Calculated properties

Within r²SCAN-D4//ωB97X-D3(BJ), the gas-phase DEA reaction RhClBr2 + e⁻ → RhClBr + Br⁻ (remark: not checked against measurements; a ground state's spin is unsure) is found to have a thermodynamic threshold (T = 0 K) of -1.37 eV.

dissociative ionization of gaseous MoCl5(NH2) by electron impact to give MoCl5 + NH2⁺ + 2 e⁻ was studied in r²SCAN-D4//ωB97X-D3(BJ) (remark: not checked against measurements), where its thermodynamic threshold (T = 0 K) equals 12.64 eV.

Within PBE0-D3(BJ)//ωB97X-D3(BJ), electron-impact cracking of GeClBr3 gas to GeClBr2⁺ + Br + 2e⁻ (remark: not checked against measurements) is found to have a thermodynamic threshold (T = 0 K) of 11.32 eV.

the gas-phase dissociative ionization e⁻ + GeH3(NEtMe) → GeH2(NEtMe)⁺ + H + 2 e⁻ was studied in CCSD(T)//ωB97X-D3(BJ) (remark: not checked against measurements), where its thermodynamic threshold (T = 0 K) equals 9.69 eV.

the gas-phase dissociative electron attachment e⁻ + ZrCl3(NHMe) → ZrCl3⁻ + NHMe was studied in CCSD(T)//ωB97X-D3(BJ) (remark: not checked against measurements; a ground state's spin is unsure), where its thermodynamic threshold (T = 0 K) equals 2.66 eV.

Within r²SCAN-D4//ωB97X-D3(BJ), the gas-phase dissociative electron attachment e⁻ + SbCl2(OMe) → SbCl(OMe) + Cl⁻ (remark: not checked against measurements) is found to have a thermodynamic threshold (T = 0 K) of 0.01 eV.

the gas-phase dissociative electron attachment e⁻ + ZnEt(SMe) → Zn(SMe) + C2H5⁻ was studied in ωB97M-V//ωB97X-D3(BJ) (remark: not checked against measurements), where its thermodynamic threshold (T = 0 K) equals 3.08 eV.

ion-pair production in the gas phase (e + Fe(C2H4)(CO)3 → CO⁺ + Fe(C2H4)(CO)2⁻ + e) was studied in PBE0-D3(BJ)//ωB97X-D3(BJ) (remark: not checked against measurements; a ground state's spin is unsure), where its thermodynamic threshold (T = 0 K) equals 13.69 eV.

gas-phase dissociative attachment (e + Co(CO)2(NO)(N2) → NO⁻ + Co(CO)2(N2)) was studied in PBE0-D3(BJ)//ωB97X-D3(BJ) (remark: not checked against measurements), where its thermodynamic threshold (T = 0 K) equals 1.60 eV.

dissociative electron ionisation of an isolated IrHCl2 molecule giving neutral IrHCl, Cl⁺ and 2 outgoing electrons was studied in ωB97M-V//ωB97X-D3(BJ) (remark: not checked against measurements), where its thermodynamic threshold (T = 0 K) equals 16.69 eV.

Within ωB97M-V//ωB97X-D3(BJ), the gas-phase dissociative ionization e⁻ + MoCl4(PMe3) → MoCl4 + PMe3⁺ + 2 e⁻ (remark: not checked against measurements) is found to have a thermodynamic threshold (T = 0 K) of 9.23 eV.

the gas-phase dissociative ionization e⁻ + AlMe(NiPr2) → Al(NiPr2)⁺ + CH3 + 2 e⁻ was studied in ωB97M-V//ωB97X-D3(BJ) (remark: not checked against measurements), where its thermodynamic threshold (T = 0 K) equals 8.99 eV.